{"formula": "MoCd3", "sg": "Pm-3m", "xc": "PET-OMat-S (machine-learned potential)", "ΔEf [eV per atom]": 0.34}
{"formula": "BaPbHf2O6", "sg": "P4/mmm", "case": "-0.8% biaxial strain in the (001) plane", "xc": "PBE", "remark": "doubtful", "directionally averaged hole effective mass (harmonic mean) [m_e]": 1.614}
{"formula": "Pb2CoVO6", "sg": "Pmm2", "xc": "PBEsol", "unit cell dimension a [Å]": 3.696, "lattice parameter b [Å]": 7.507, "c lattice constant [Å]": 4.766, "D_calc [g/cc]": 7.787, "average nearest-neighbor distance ⟨dNN⟩ [Å]": 1.898}
{"formula": "SnSi5", "sg": "P3m1", "case": "on the lattice of GeSi5", "xc": "PBEsol", "compression modulus [GPa]": 110}